CTe2 [Pnma] | r2SCAN+D3(BJ) | harmonic mean of the directional hole effective masses: 0.622 m_0
Pb3SnSe2Te2 [P4mm, #99] | PET-OMat-S (machine-learned potential) | volume per atom: 32.6 Å³/atom
Tl2O6BrCl [R3m] | r2SCAN | G_Hill: 11.30 GPa | Young's modulus (Voigt–Reuss–Hill average): 29.14 GPa | elastic stiffness coefficient c11: 46.36 GPa | elastic stiffness coefficient c12: 19.35 GPa | elastic stiffness coefficient c13: 16.69 GPa
ordered In0.5Al0.5BP2 [I-42m, #121] | LAK | harmonic mean of the directional hole effective masses: 0.309 m_0
lead manganese tungstate [P21/c, #14] | PBEsol (remark: not the ground state) | G_Hill: 34.82 GPa | Young's modulus (Voigt–Reuss–Hill average): 96.21 GPa | maximum site-projected spin moment: 4.182 Bohr magnetons | Voigt-Reuss-Hill Poisson ratio ν_VRH: 0.382 | v_L (polycrystal): 4.344 km/s | v_t (polycrystal): 1.901 km/s
Zr3TaNb8 intermetallic [R3m, #160], (10-10) plane strained biaxially by +1%, remaining dimensions unchanged | HSE06 | calculated band-gap energy: 0.00 eV
ScPtCuZn intermetallic [F-43m, #216] | PET-OMat-S (machine-learned potential) | lowest zone-center optical phonon frequency (negative if imaginary): 85.82 cm-1
Cs4CrGeBr12 [R-3m, #166], +3% strain applied along the [0001] axis | CHGNet 0.3.0 (machine-learned potential) | volume per atom: 36.8 Å³/atom